* Ca(SCN)2 (space group C2/c), at 300 K: r2SCAN frequency below which phonons contribute 50% of κL 60 cm⁻¹
* triclinic LiH2C5O4 (space group #2), T = 300 K: r2SCAN frequency below which phonons contribute 90% of κL 300 cm⁻¹
* orthorhombic yttrium metaphosphate (YP3O9) (space group #20), T = 300 K: r2SCAN frequency below which phonons contribute 50% of κL 70 cm⁻¹, frequency below which phonons contribute 90% of κL 270 cm⁻¹
* In3GaO6 (space group Ia-3), at 600 K: r2SCAN frequency below which phonons contribute 50% of κL 56 cm⁻¹, frequency below which phonons contribute 90% of κL 134 cm⁻¹
* kieserite-type MgSeO4·H2O, T = 300 K: r2SCAN frequency below which phonons contribute 90% of κL 174 cm⁻¹
* Ba3P4O13 (space group P-1), at 300 K: r2SCAN frequency below which phonons contribute 90% of κL 372 cm⁻¹
* monoclinic potassium erbium double sulfate (KEr(SO4)2) (space group #14), T = 300 K: r2SCAN frequency below which phonons contribute 90% of κL 175 cm⁻¹
* monoclinic silicon dioxide (SiO2) (space group #14), T = 300 K: r2SCAN frequency below which phonons contribute 50% of κL 115 cm⁻¹, frequency below which phonons contribute 90% of κL 449 cm⁻¹
* AuSiF6 (space group P-1), at 300 K: r2SCAN+rVV10 frequency below which phonons contribute 90% of κL 314 cm⁻¹
* Sr3Y2Ge3O12 garnet, T = 300 K: r2SCAN frequency below which phonons contribute 50% of κL 44 cm⁻¹, frequency below which phonons contribute 90% of κL 144 cm⁻¹
* monoclinic ZnH2Se2O8 (space group #14), T = 300 K: r2SCAN frequency below which phonons contribute 50% of κL 48 cm⁻¹, frequency below which phonons contribute 90% of κL 160 cm⁻¹
* K2Mg(H2P2O7)2·2H2O (space group P-1), at 300 K: r2SCAN frequency below which phonons contribute 90% of κL 217 cm⁻¹
* cubic Co4B6O13 (space group #217), T = 600 K: r2SCAN+U frequency below which phonons contribute 50% of κL 78 cm⁻¹, frequency below which phonons contribute 90% of κL 274 cm⁻¹
* quadruple perovskite LaMn3Cr4O12, T = 300 K: r2SCAN+U frequency below which phonons contribute 50% of κL 70 cm⁻¹, frequency below which phonons contribute 90% of κL 212 cm⁻¹
* O-form diphosphorus pentoxide, T = 600 K: r2SCAN frequency below which phonons contribute 50% of κL 140 cm⁻¹, frequency below which phonons contribute 90% of κL 496 cm⁻¹
* carbon nitride imide (C2HN3), T = 600 K: r2SCAN frequency below which phonons contribute 50% of κL 212 cm⁻¹, frequency below which phonons contribute 90% of κL 509 cm⁻¹